DFT results

An In atom (with a share of the trapped electrons; neighbours O at 2.16, 2.16, 2.21 and 2.28 Å; nearest metal In at 3.07 Å; 2.03 Å from the defect) at an O vacancy (charge 0; the missing O was bonded to 3 In and 1 Ga; nearest metals In at 1.8 Å, In at 2.0 Å, In at 2.2 Å, Ga at 2.4 Å and Ga at 3.3 Å) in glassy InGaZnO<sub>4</sub> was studied in HSE06 ΔSCF on r2SCAN geometries (remark: not checked against measurements; a learned potential made the glass), where its In 3d BE shift vs. mean In BE of the defect-free film equals -0.39 eV.